Calculated properties

crystal, method, remark, E_f [eV/atom]
zinc-blende Sn0.5Ge0.5, PBE, doubtful: it includes the strain energy of another functional's geometry, 0.0